Simulation summary

DFT-HSE06 run on rhombohedral InLuO3 (R3c) finished: calculated min. direct gap = 4.09 eV, mass per unit volume = 8.48 g/cm3, formation energy ΔE_cp relative to the most competing phases = 39 meV/atom; vs observed: InLuO3 (P63cm): density 8.3 g/cm³